Formula	Functional	Smallest bond length between C of the adsorbate and Rh of the surface [Å]	Longest C-C bond length in the adsorbate [Å]	C–H bond length in the adsorbate [Å]
CH3CHCHC adsorbed on Rh(100)	rev-vdW-DF2	2.02	1.50	1.10